α-quartz SiO2 (No. 154), H atom occupying an O lattice site by r²SCAN => QTAIM charge of the H atom with the defect in the +1 charge state -0.75 e, QTAIM charge of the H atom with the defect in the 0 charge state -0.67 e, QTAIM charge of the H atom with the defect in the -1 charge state -0.72 e
wurtzite CdSe (No. 186), H atom occupying a Se lattice site by r2SCAN+rVV10 => QTAIM charge of the H atom with the defect in the +1 charge state -0.40 e
cubic BAs (No. 216), H atom occupying an As lattice site by r²SCAN (remark: this charge state isn't settled) => QTAIM charge of the H atom with the defect in the +1 charge state -0.59 e, QTAIM charge of the H atom with the defect in the 0 charge state -0.60 e